DFT results

Calculations on the (0001) Ni6Sc2Si surface (P-3m1, trigonal) (10.6 Å thick) with SG4 yield a computed band gap of 0.0 eV.
With DFT (PBEsol), we obtain for the (100) surface of Ga5As4Sb (I-4m2) (8.1 Å film) a surface energy of 0.6 J/m².